Computed values

According to r²SCAN ΔSCF on r²SCAN+rVV10 geometries, a surface Al atom (bonded to 3 N, and to O of the adsorbate; level with the adsorbate-free surface's top heavy atom; one of 2 alike) beside reacted hexafluoroacetylacetone (enol) (split into C5H2F5O2 (on Al and N) and F (on Al)) on bare AlN(10-10) (coverage 1.08 per nm²) (remark: its lab check passed, but had no case like this; other products may be lower) has an Al 2p3/2 chemical shift referenced to the substrate's own Al 2p3/2 line of 1.16 eV, an initial-state component of the Al 2p3/2 binding energy shift with respect to the substrate line of 0.91 eV and a final-state term of ΔEB(Al 2p3/2) relative to the substrate peak of 0.25 eV.
According to HSE06 ΔSCF on r²SCAN+rVV10 geometries, a surface Al atom (bonded to 5 O, and to O of the adsorbate; 1.6 Å below the adsorbate-free surface's top heavy atom) beside intact adsorbed EtOH on α-Al2O3(1-102) after hydroxylation, with 4.1 OH/nm² in terminal and 4.1 OH/nm² in bridging positions (coverage 0.82 per nm²) has an Al 2p3/2 chemical shift referenced to the substrate's own Al 2p3/2 line of 0.29 eV.